Simulation summary

Calculations on H_i defect in amorphous In-Sb oxide, cation ratio In:Sb = 5:1 (12 sampled sites that can trap electrons, Fermi level at the conduction band minimum) with HISS (remark: a learned potential made the glass; not checked against measurements) yield a fraction of sites with stable charge state +1 of 100 %.

With HISS, we obtain for interstitial H in amorphous In-Ga-Sn oxide (In:Ga:Sn = 1:1:1) (12 sampled sites that can trap electrons, Fermi level at the conduction band minimum) (remark: a learned potential made the glass; not checked against measurements) a fraction of sites with stable charge state +1 of 92 % and a fraction of sites with stable charge state -1 of 8 %.